hydroxylated monoclinic HfO2(001), with 7.6 bridging OH per nm², O atom (bonded to C, and to Hf of the surface) of intact adsorbed HCOOH, coverage 0.95 per nm² by HSE06 ΔSCF on r²SCAN+rVV10 geometries (remark: its lab check passed, but had no case like this; at best metastable, as a reacted form is lower) -> core-level O 1s binding energy (from the vacuum level of the adsorbate-free surface, calibrated to one measured line) 538.20 eV, core-level O 1s binding-energy shift (relative to the substrate's own line) 2.89 eV